## BeMgSn₂As₄ (I4̄)
PBEsol results
bulk modulus: 58 GPa